First-principles data

| compound | symmetry | system | functional | Bader charge of the In atom in charge state +1 [e] |
|---|---|---|---|---|
| tetragonal MgZnSe2 | P-4m2 | indium replacing magnesium, alloy with ordered site occupancies | r²SCAN+rVV10 | 1.17 |